Crystal  Case  Functional  Wiberg bond order from Ru to the ligand's alcohol O  Lowest Wiberg bond order from Ru to the ligand's amine N  Highest Wiberg bond order from Ru to the ligand's amine N  Wiberg bond order from Ru to the ligand's alcohol OH  Lowest Wiberg bond order from Ru to water  Highest Wiberg bond order from Ru to water
[Ru(C$_2$H$_6$NO)(C$_2$H$_7$NO)(H$_2$O)$_2$]²⁺ in aqueous solution  octahedral, doublet, ligand bound by 1 alcohol O, 1 alcohol OH and 2 amine N, protonated at coordinated alcohol O; ligand, in any protonation state: ethanolamine  ωB97M-V/SMD//B3LYP-D4 with no outer waters  0.80  0.47  0.48  0.26  0.26  0.28